low-density amorphous InGaZnO4 (5.53 g/cm³), In atom (bonded to 6 O; 3.82 Å from the defect) at an O vacancy (charge +2; the missing O was bonded to 1 In, 1 Ga and 1 Zn; nearest metals Zn at 2.4 Å, In at 2.5 Å, Ga at 2.7 Å, Zn at 3.0 Å and In at 3.2 Å)
functional: HSE06 on r2SCAN geometries
remark: such values missed their lab check, which had only other elements; a learned potential made the glass
C_Q(¹¹⁵In): -190 MHz